DFT results

PET-OMAD-S (machine-learned potential) run on YScAlN3 (P3m1, #156), +2.4% uniaxial strain along [1-100], other dimensions held (remark: without LO-TO splitting) finished: highest-frequency Γ mode without LO–TO splitting = 661 cm-1
GGA-PBE run on Cd2SSe (P3m1), -3.6% biaxial strain in the (0001) plane, other dimensions held (remark: without LO-TO splitting) finished: highest-frequency Γ mode without LO–TO splitting = 277 cm-1
GGA-PBE run on Ag2Cu2OS (Cmm2, #35) (remark: without LO-TO splitting) finished: highest-frequency Γ mode without LO–TO splitting = 578 cm-1
DFT-LDA run on rutile titania (P4_2/mnm, #136) (remark: without LO-TO splitting) finished: highest-frequency Γ mode without LO–TO splitting = 816 cm-1 [lab value: highest zone-centre phonon 826 cm⁻¹ (rutile, single crystal, B2g mode)]
GGA-PBEsol run on Cd4HgS5 (Imm2, #44), +1% biaxial strain in the (001) plane (remark: without LO-TO splitting) finished: highest-frequency Γ mode without LO–TO splitting = 289 cm-1
PET-OMat-S (machine-learned potential) run on As2AlN3 (R3) (remark: without LO-TO splitting) finished: highest-frequency Γ mode without LO–TO splitting = 649 cm-1
PW91 run on magnesium antimonide (Mg3Sb2) (P-3m1, #164), -2% biaxial strain in the (10-10) plane (remark: without LO-TO splitting) finished: highest-frequency Γ mode without LO–TO splitting = 261 cm-1
GGA-PBEsol run on scandium tantalate (ScTaO4) (P-4m2, #115) (remark: without LO-TO splitting) finished: highest-frequency Γ mode without LO–TO splitting = 682 cm-1